When tetragonal MoO4Rb2 in No. 114 is calculated with r2SCAN meta-GGA, the net magnetic moment μ is 0.00 μB/atom.
We ran r2SCANh on Ruddlesden-Popper Ba2PbO4 in I4/mmm and found that its formation energy is -2.21 eV per atom.